At the hybrid DFT (HSE06) level, Ag2Ga2Se3S (space group C2) shows a magnetic moment of 0.00 μB/atom.
According to r²SCAN+rVV10, ScZn2Ge (space group P4/mmm) has a magnetic moment of 0.00 μB/atom.
According to r²SCANh, CaNiSi2O6 (space group C2/c) has a magnetic moment of 0.00 μB/atom.
At the r²SCANh level, CuGaSeS (space group I212121) shows a magnetic moment of 0.00 μB/atom.
At the DFT (r2SCAN) level, V2MoRe (space group Fm-3m) shows a magnetic moment of 0.00 μB/atom.
According to DFT (r2SCAN), Sc2Ru (space group I4/mmm) has a magnetic moment of 0.00 μB/atom.
At the DFT (r2SCAN) level, Gd3Ni6Si2 (space group Im-3m) shows a magnetic moment of 0.00 μB/atom.
At the DFT (r2SCAN) level, Mg3Pt4Al (space group P4/mmm) shows a magnetic moment of 0.00 μB/atom.
According to DFT (r2SCAN), Ba18Sr35HgO54 (space group P1) has a magnetic moment of 0.00 μB/atom.
According to r²SCAN+rVV10, Th3P4-type La3Te4 has a magnetic moment of 0.00 μB/atom.
At the DFT (r2SCAN) level, Cu6Ge (space group R-3m) shows a magnetic moment of 0.00 μB/atom.
At the vdW-DF3-opt2 level, ScSbSe3 (space group R3m) shows a magnetic moment of 0.00 μB/atom.